DFT results

DFT (r2SCAN) gives the hcp Ru (20$\bar{2}$1)[1$\bar{2}$10] symmetrical tilt grain boundary containing Ta (on Ru sites, solute coverage 1.39 atoms/nm²) a shortest tantalum-ruthenium distance of 2.69 Å, a net Bader charge of the Ta solute atom of 1.41 e and an expansion normal to the boundary relative to the clean boundary of 0.03 Å.
DFT (r2SCAN) predicts that the Ta/Ru interface with (110)_bcc ∥ (0001)_hcp (most stable of 3 small samples, stacked bottom to top, 9:11 surface unit cells, max. strain 0.1%, 5° twist between close-packed directions, the two interfacial planes randomly intermixed (~25% of atoms exchanged)) (remark: the mixing is imposed, and needn't be stable) has a minimum Ta–Ru separation between the underlying Ta and the overlying Ru of 2.52 Å.
DFT (r2SCAN) predicts that Σ3 (112)[1$\bar{1}$0] symmetric tilt grain boundary of CsCl-structured RuAl with substitutional Ta on Al sites (solute coverage of 4.59 nm⁻²) has a shortest tantalum-ruthenium distance of 2.58 Å, a shortest tantalum-aluminum distance of 3.02 Å, a net Bader charge of the Ta solute atom of 1.36 e and an expansion normal to the boundary relative to the clean boundary of 0.14 Å.